Crystal	Symmetry	Case	Theory	Result
CaLuSeTe	R3m, No. 160	-	r2SCAN	300 K lattice-scattering resistivity in the basal plane 32.83 μΩ·cm; phonon-limited electrical resistivity ρ_c at 300 K 52.40 μΩ·cm; dimensionless electron–phonon coupling λ_el-ph 0.432; electron mean free path λ (300 K) 5.678 nm
MgScRh4	F-43m	-	TM	E_form -0.4 eV/atom
Ba2TiGeO6	Fm-3m	on the lattice of Sr2TiGeO6	M06-2X	calculated bandgap energy 8.2 eV
B3GaP4	P3m1, No. 156	-	r²SCAN+D4+SOC	V/N 13 Å3/atom